- Ag(100) surface carrying 18.1 adsorbed chlorine atoms per nm², with no termination before adsorption, reaction 1/2 Cl2(g) → Cl(surface), 1.33 nm² cell: r2SCAN+rVV10 (remark: this method missed its lab check; a rebuilt layer, which a real surface needn't reach) avg. reaction energy, zero to current coverage -1.51 eV, mean reaction energy between 12.0 nm⁻² and this coverage -1.22 eV
- monolayer MoS2 + 5.7 F/nm² adsorbed, reaction HF(g) → F(surface) + 1/2 H2(g), 1.40 nm² cell: rev-vdW-DF2//r2SCAN+rVV10 (remark: not checked against measurements; a rebuilt layer, which a real surface needn't reach; its electronic state is in doubt) avg. reaction energy, zero to current coverage 0.92 eV
- Ni(111) surface carrying 9.6 adsorbed chlorine atoms per nm², with no termination before adsorption, reaction HCl(g) → Cl(surface) + 1/2 H2(g), 0.62 nm² cell: RPBE//r2SCAN+rVV10 (remark: r2SCAN+rVV10 missed its lab check; its electronic state is in doubt) avg. reaction energy, zero to current coverage -0.15 eV
- initially bare NiAl(110), after adsorbing 13.0 S per nm², reaction H2S(g) → S(surface) + H2(g), 0.92 nm² cell: rev-vdW-DF2//r2SCAN+rVV10 (remark: r2SCAN+rVV10 missed its lab check; a rebuilt layer, which a real surface needn't reach) avg. reaction energy, zero to current coverage -1.12 eV
- Si0.5Ge0.5(100)-(2×1), with one H on each dimer atom, after adsorbing 6.5 O per nm², reaction H2O(g) → O(surface) + H2(g), 1.23 nm² cell: rev-vdW-DF2//r2SCAN+rVV10 (remark: r2SCAN+rVV10 missed its lab check on metals; a rebuilt layer, which a real surface needn't reach; one random arrangement of the alloy) avg. reaction energy, zero to current coverage -1.23 eV
- Cu(110) surface carrying 1.4 adsorbed bromine atoms per nm², with no termination before adsorption, reaction 1/2 Br2(g) → Br(surface), 0.72 nm² cell: RPBE//r2SCAN+rVV10 (remark: r2SCAN+rVV10 missed its lab check) avg. reaction energy, zero to current coverage -1.63 eV
- structurally rearranged OH-functionalized amorphous Al2O3 surface following OH-to-Cl ligand exchange at 1.8 nm⁻², reaction OH(surface) + HCl(g) → Cl(surface) + H2O(g), 1.11 nm² cell: r2SCAN+rVV10 (remark: not checked against measurements; a rebuilt layer, which a real surface needn't reach; one patch of a glass that a learned potential made) avg. reaction energy, zero to current coverage -0.23 eV, mean reaction energy between 0.9 nm⁻² and this coverage -0.07 eV
- HCl-dosed hydroxylated m-HfO2(001), 7.6 bridging OH/nm² before dosing and 3.8 HCl/nm² adsorbed, reaction HCl(g) → HCl(surface, split or whole), 1.05 nm² cell: RPBE//r2SCAN+rVV10 (remark: not checked against measurements) avg. reaction energy, zero to current coverage -0.70 eV, mean reaction energy between 1.9 nm⁻² and this coverage -0.61 eV
- (10-10)-oriented β-phase Si3N4 with 3 Cl in place of each of 3.0 N atoms per nm² of its originally bare surface, reaction N(surface) + 3 HCl(g) → 3 Cl(surface) + NH3(g), 1.32 nm² cell: (RPA+rSE)@PBEsol//r2SCAN+rVV10 (remark: not checked against measurements; a rebuilt layer, which a real surface needn't reach; this coverage is unstable against its neighbours, or a lower structure was missed) avg. reaction energy, zero to current coverage -3.70 eV
- initially bare cubic TaN(100), after replacing 2.6 N per nm² by O, reaction N(surface) + 1/2 O2(g) → O(surface) + 1/2 N2(g), 0.77 nm² cell: RPBE//r2SCAN+rVV10 (remark: not checked against measurements; a rebuilt layer, which a real surface needn't reach; r2SCAN+rVV10's magnetism here may be an artefact; the starting surface has a lower form) avg. reaction energy, zero to current coverage -3.24 eV
- initially bare CoSi2(111), ending in a Si-Co-Si trilayer, after adsorbing 12.8 H per nm², reaction H(g) → H(surface), 1.10 nm² cell: RPBE//r2SCAN+rVV10 (remark: not checked against measurements) avg. reaction energy, zero to current coverage -2.49 eV
- 4H-SiC(0001), with one OH on each top Si atom, after replacing 6.1 OH per nm² by F, reaction OH(surface) + HF(g) → F(surface) + H2O(g), 0.98 nm² cell: HSE06//r2SCAN+rVV10 (remark: r2SCAN+rVV10 missed its lab check on metals; on the hexagonally stacked one of this polytype's two terraces; the starting surface has a lower form) avg. reaction energy, zero to current coverage -0.27 eV, mean reaction energy between 3.1 nm⁻² and this coverage -0.27 eV